Simulation summary

| Formula | Space group | Case | Method | Result |
|---|---|---|---|---|
| AlHg2KTe4 | I222 | - | r²SCAN | BTE-calculated LTC along the a axis at 300 K using r2SCAN 0.23 W/m-K; κL along b at 300 K (r2SCAN, phonon BTE) 0.64 W/m-K; lattice thermal conductivity κL in the c direction at 300 K from the phonon BTE with the r2SCAN functional 0.19 W/m-K; thermal-conductivity-weighted median phonon mean free path at 300 K from r2SCAN BTE calculations 8.8 nm; isotopically pure average lattice thermal conductivity at 300 K (r2SCAN, BTE) 0.35 W/m-K; relative weight of four-phonon processes in the scattering of heat-conducting phonons at 300 K (r2SCAN Boltzmann transport) 27.0 % |
| Mo6ZrO20 | C2 | - | rev-vdW-DF2 | theoretical density 4.22 g/cm³ |
| TlLiSe | P3m1 | - | r²SCAN+rVV10 | atomic volume 25.3 Å³/atom |
| ZnAgF5 | C2/c | wavelength: 193 | HSE | HSE06 birefringence at 193 nm 0.355 |